DFT results

1. tetragonal Cr2Ca3O6 in I4/mmm: PBE+U net spin moment 0.00 μ_B/atom
2. orthorhombic VLi4NaO4 in Pmmn: PBE+U net spin moment 0.20 μ_B/atom
3. orthorhombic Ru2SrBaO6 in Imm2, under biaxial strain of -2% in the (001) plane: HSE net spin moment 0.40 μ_B/atom
4. tetragonal AgCo2Ti in P4/mmm: GGA-PBE net spin moment 0.21 μ_B/atom